First-principles data

We ran r²SCAN + dilute-defect thermodynamics on a Si-on-Hf antisite defect ($\mathrm{Si_{Hf}}$) in hafnium silicide (Hf$_2$Si) (I4/mcm) (remark: not checked against measurements) and found that its effective formation energy at 300 °C in the stoichiometric crystal is 2.70 eV, its E$_f$^eff (300 °C, 0.2 at.% excess Hf) is 6.63 eV and its E$_f$^eff (300 °C, 0.2 at.% excess Si) is 0.00 eV.